Simulation summary

BaSnBiTaO6 (#8) by SevenNet-0 (machine-learned potential) → E$_{form}$ -2.2 eV/atom
AuSi2P3 (Imm2) by MS-PBEl (remark: doubtful: it includes the strain energy of another functional's geometry) → E$_{form}$ -0.1 eV/atom
rhombohedral MgZn$_{2}$In$_{2}$O$_{6}$ (R3m) by DFT-PBEsol → E$_{form}$ -1.7 eV/atom
monoclinic RbLiZnS$_{2}$ (C2/c) by rVV10 (remark: doubtful: it includes the strain energy of another functional's geometry) → E$_{form}$ -1.2 eV/atom
InGaAlAs3 (Cm) by mBEEF → E$_{form}$ -0.5 eV/atom
tetragonal Sc$_{2}$RuSn (P4/mmm) by DFT-HSE06 (remark: doubtful: it includes the strain energy of another functional's geometry) → E$_{form}$ -0.7 eV/atom
tetragonal Ag$_{2}$MnPbSe$_{4}$ (I-42m) by r²SCAN-L (remark: doubtful: it includes the strain energy of another functional's geometry) → E$_{form}$ -0.3 eV/atom
hexagonal W$_{2}$Ru$_{3}$Ir$_{3}$ (P-6m2) by MS2 → E$_{form}$ -0.3 eV/atom
ScAgAlSn (Pmmm) by LAK → E$_{form}$ -0.2 eV/atom
Hf3Zr2TiAu3Cu3 (Cmm2) by r²SCAN+rVV10 → E$_{form}$ -0.4 eV/atom
rhombohedral CsK$_{3}$Pb$_{4}$O$_{6}$ (R3) by MACE-MPA-0 (machine-learned potential) → E$_{form}$ -1.4 eV/atom
MgHgSn2As4 (I-4) by SCAN (remark: doubtful: it includes the strain energy of another functional's geometry) → E$_{form}$ -0.2 eV/atom
monoclinic GaAl$_{2}$BAs$_{4}$ (Pm) by r²SCAN+SOC → E$_{form}$ -0.3 eV/atom
BaMgPt2Si (I-4m2) by DFT-r2SCAN → E$_{form}$ -0.8 eV/atom
trigonal BaLa$_{2}$Se$_{3}$ (P-3m1) by PET-MAD-S 1.6 (machine-learned potential) → E$_{form}$ -2.3 eV/atom
rhombohedral HfTiWC$_{2}$ (R3m) by DFT-PBEsol → E$_{form}$ -0.7 eV/atom
rhombohedral RbSr$_{2}$TlI$_{6}$ (R3) by DFT-PBEsol → E$_{form}$ -1.6 eV/atom
trigonal ordered Cd$_{0.375}$Zn$_{0.625}$O (P3m1) by r²SCAN+rVV10 → E$_{form}$ -1.4 eV/atom
monoclinic PbMgZn$_{2}$Se$_{2}$Te$_{2}$ (Cm) by DFT-r2SCAN → E$_{form}$ -0.7 eV/atom
rhombohedral HfTiNiW$_{3}$ (R3m) by SCAN (remark: doubtful: it includes the strain energy of another functional's geometry) → E$_{form}$ -0.1 eV/atom
orthorhombic BaGa$_{2}$Te$_{4}$ (Cccm) by r²SCAN+D4 → E$_{form}$ -0.9 eV/atom
trigonal Mg$_{3}$HgSe$_{2}$Te$_{2}$ (P3m1) by MS2 (remark: doubtful: it includes the strain energy of another functional's geometry) → E$_{form}$ -0.9 eV/atom
Ti6In2ON (Fm-3m) by DFT-PBEsol → E$_{form}$ -1.1 eV/atom
cubic Pd$_{2}$NiSn (Fm-3m) by DFT-PBEsol → E$_{form}$ -0.4 eV/atom